reaction Ni(iPr-dad)2* → Ni(CH3CH(CH3)NCHCHNC(CH3)CH3)(iPr-dad)* + H* on Al/Ni-terminated NiAl(110) precovered with 0.6 iPr-dad per nm², 1.64 nm² cell, iPr-dad: 1,4-diisopropyl-1,4-diazabutadiene by optB88-vdW//rev-vdW-DF2 (remark: the same calculation in rev-vdW-DF2 missed its lab check on clean surfaces' barriers; any barrier to entering the layer is left out) -> energy of the transition state relative to the gas-phase reactant -0.71 eV
the reaction Ir(MeCp)(chd)* → Ir(cyclo[CH2CHCHCHCHCH])(MeCp)* + H* on Ir(211) precovered with 7.7 O per nm², 1.82 nm² cell, chd: 1,3-cyclohexadiene by optB88-vdW//rev-vdW-DF2 (remark: the same calculation in rev-vdW-DF2 missed its lab check on clean surfaces' barriers; the barrier may be far too high, as the path may not begin at the reactant's lowest pose) -> energy of the transition state relative to the gas-phase reactant -1.00 eV
dissociation of adsorbed AlH(CH3)2 into adsorbed Al(CH3)2 and adsorbed H on the Al-terminated (100) surface of RuAl precovered with 3.1 cyclopentadienyl (Cp) per nm², 1.61 nm² surface supercell by optB88-vdW//rev-vdW-DF2 (remark: the same calculation in rev-vdW-DF2 missed its lab check on clean surfaces' barriers; any barrier to entering the layer is left out) -> energy of the transition state relative to the gas-phase reactant -0.10 eV
reaction Rh(C2H4)2(acac)* → Rh(C2H4)2* + acac* on Rh(211) precovered with 1.7 acac per nm², 1.78 nm² cell, acac: acetylacetonate by r²SCAN+rVV10//rev-vdW-DF2 (remark: the same calculation in rev-vdW-DF2 missed its lab check on clean surfaces' barriers; a lower path may have been missed; any barrier to entering the layer is left out; DFT didn't follow the whole path; the slab's lower magnetic state isn't used) -> energy of the transition state relative to the gas-phase reactant -1.33 eV
MoF5* → MoF4* + F* on Mo(110) precovered with 10.7 CO/nm², 1.12 nm² surface supercell by RPBE//rev-vdW-DF2 (remark: any barrier to entering the layer is left out) -> energy of the transition state relative to the gas-phase reactant 0.92 eV
SiH3–H bond-breaking step SiH4* → SiH3* + H* on Si-terminated NbSi2(10-12) with 7.8 CH3 nm⁻² preadsorbed, 1.53 nm² surface supercell by optB88-vdW//rev-vdW-DF2 (remark: the same calculation in rev-vdW-DF2 missed its lab check on clean surfaces' barriers; the surface itself rearranges; the layer rearranges into a higher form than its reference, and a lower one may exist; may include a further rebuilding of the surface; any barrier to entering the layer is left out) -> energy of the transition state relative to the gas-phase reactant -0.03 eV
dissociation of adsorbed N2H4 into 2 adsorbed NH2 on Ru(10-15) at a Cp precoverage of 1.8 nm⁻², 1.69 nm² surface supercell by rev-vdW-DF2 (remark: this method missed its lab check on clean surfaces' barriers; any barrier to entering the layer is left out) -> energy of the transition state relative to the gas-phase reactant -1.51 eV
Cl loss from adsorbed AlCl3 to give AlCl2* and Cl* on the Al/Ir termination of IrAl(110) after preadsorption of 9.8 F atoms nm⁻², 1.02 nm² surface supercell by r²SCAN+rVV10//rev-vdW-DF2 (remark: the same calculation in rev-vdW-DF2 missed its lab check on clean surfaces' barriers; the layer has a lower arrangement that the search missed; the surface itself rearranges; counts from the reactant's rearranged layer; the search may have missed a lower arrangement of the layer; may include a further rebuilding of the surface; any barrier to entering the layer is left out) -> energy of the transition state relative to the gas-phase reactant -2.52 eV
the reaction MoCl4* → MoCl3* + Cl* on Si-terminated tetragonal MoSi2(112) precovered with 16.9 Si per nm², 1.24 nm² cell by rev-vdW-DF2 (remark: this method missed its lab check on clean surfaces' barriers; the layer has a lower arrangement that the search missed; the surface itself rearranges; counts from the reactant's rearranged layer; the barrier may be too low, as DFT didn't follow the whole path) -> energy of the transition state relative to the gas-phase reactant -2.62 eV
reaction SiH3N(CH3)2* → N(CH3)2* + SiH3* on Si-terminated MnP-type RhSi(011) (axes b < a < c) precovered with 20.2 Rh per nm², 1.58 nm² surface supercell by rev-vdW-DF2 (remark: this method missed its lab check on clean surfaces' barriers; the path may rise further; only an estimate, as no saddle converged; a reactant or product has no intact minimum; further bonds break past the saddle) -> energy of the transition state relative to the gas-phase reactant -0.52 eV
reaction Ni(dmap)2* → Ni(dmap)* + dmap* on Ni/Si-terminated NiSi(111) precovered with 2.6 N(CH3)2 per nm², 1.54 nm² cell, dmap: 1-dimethylamino-2-propoxide by r²SCAN+rVV10//rev-vdW-DF2 (remark: the same calculation in rev-vdW-DF2 missed its lab check on clean surfaces' barriers; the layer rearranges into a higher form than its reference, and a lower one may exist; any barrier to entering the layer is left out) -> energy of the transition state relative to the gas-phase reactant -2.54 eV
reaction Al(C2H5)3* → Al(C2H5)2* + C2H5* on Al-terminated γ-TiAl(110) precovered with 7.3 Br per nm², 1.37 nm² surface supercell by optB88-vdW//rev-vdW-DF2 (remark: the same calculation in rev-vdW-DF2 missed its lab check on clean surfaces' barriers; the layer has a lower arrangement that the search missed; the saddle has no imaginary mode on a rigid slab; the surface itself rearranges; may include a further rebuilding of the surface; any barrier to entering the layer is left out; the saddle is mainly another motion than the bond's breaking) -> energy of the transition state relative to the gas-phase reactant -1.07 eV
TaI5* → TaI4* + I* on Al-terminated Al3Ta(110) with 17.2 Al/nm² preadsorbed, 1.4 nm² surface supercell by rev-vdW-DF2 (remark: this method missed its lab check on clean surfaces' barriers) -> energy of the transition state relative to the gas-phase reactant -2.00 eV, energy of the transition state less that on the clean surface, both relative to the gas 0.56 eV
the reaction SiH3N(CH3)2* → N(CH3)2* + SiH3* on Ni-terminated δ-Ni2Si(100) (axes b < a < c) precovered with 3.8 N(CH3)2 per nm², 1.05 nm² cell by r²SCAN+rVV10//rev-vdW-DF2 (remark: the same calculation in rev-vdW-DF2 missed its lab check on clean surfaces' barriers; the barrier may be too high, as the path starts above the reactants' lowest state; may include the slab's own magnetism; the layer rearranges into a higher form than its reference, and a lower one may exist) -> energy of the transition state relative to the gas-phase reactant 0.00 eV, energy of the transition state less that on the clean surface, both relative to the gas 1.62 eV
reaction Co(Me-amd)2* → Co(CH3NC(CH2)NCH3)(Me-amd)* + H* on Si-terminated CoSi2(111) precovered with 5.4 CH3 per nm², 1.49 nm² cell, Me-amd: N,N'-dimethylacetamidinate by rev-vdW-DF2 (remark: this method missed its lab check on clean surfaces' barriers; the surface itself rearranges) -> energy of the transition state relative to the gas-phase reactant -1.48 eV, energy of the transition state less that on the clean surface, both relative to the gas 1.94 eV
SiH3N(CH3)2* → N(CH3)2* + SiH3* step on Si-terminated C54 TiSi2(111) at an Br pre-coverage of 8.8 nm⁻², 1.36 nm² surface supercell by rev-vdW-DF2 (remark: this method missed its lab check on clean surfaces' barriers; the layer has a lower arrangement that the search missed; the surface itself rearranges; the layer rearranges into a higher form than its reference, and a lower one may exist; the search may have missed a lower arrangement of the layer; may include a further rebuilding of the surface; the layer is metastable; only an estimate, as no saddle converged) -> energy of the transition state relative to the gas-phase reactant 1.54 eV